First-principles data

[HSE] MgB2C2 (Cmce): computed band-gap energy = 1.89 eV
[r²SCAN] MgZrN2 (I41/amd), neutral N vacancy defect (Vac_N): M_tot(with vacancy) − M_tot(pristine) = 0.00 Bohr magnetons
[HSE] SrSi2O5 (Cmce): smallest HSE06 direct gap between the first and second conduction bands near the band edge (up to 5 eV) = 0.62 eV
[r2SCAN+rVV10] Sc2TaN3 (Pnma): mass density = 8.00 g cm⁻³, energy relative to the most stable decomposition products = 85 meV atom⁻¹, cohesive energy per atom = 7.14 eV/atom, DOS at EF = 0.25 per eV per atom